Al1 F4 K1 (#63) by r2SCAN+rVV10 -> calculated minimum direct band gap 8.23 eV
Bi1 Hf2 S1 (#187) by DFT (r2SCAN) -> volumetric mass density 12.10 g/cm³, crystal binding energy relative to isolated atoms 5.24 eV atom⁻¹, electronic density of states at the Fermi level N(EF) 0.455 per eV per atom